{"compound": "Re at the Σ9 symmetric tilt boundary with GB plane (221) and tilt axis [1-10] in bcc Mo", "system": "solute concentration at the boundary of 1 atom/0.89 nm²", "method": "DFT-r2SCAN", "remark": "this method missed its lab check", "segregation energy from a substitutional site in bulk Mo (negative if bound) (most stable site) [eV]": -0.51}